monoclinic SrSiO$_{3}$(10$\bar{1}$) covered by delafossite PtCoO$_{2}$(0001) | r2SCAN+rVV10 | shortest nearest-neighbour distance across the interface: 1.96 Å | interface dipole Δ: 1.30 eV
tetragonal BaTe$_{2}$(112) covered by bcc Nb(100) | r2SCAN+rVV10 (remark: this method failed a lab check: work of separation) | work of separation: 2.53 J m⁻²
PtSTe on HfNBr | r2SCAN+rVV10 | interlayer binding energy: 13.6 meV/Å^2 | interfacial distance: 3.73 Å | interface dipole Δ: 0.102 eV
cubic InAs(110) covered by cubic BP(110) | r2SCAN+rVV10 | work of separation: 1.15 J m⁻² | shortest nearest-neighbour distance across the interface: 2.09 Å | interface dipole Δ: 0.981 eV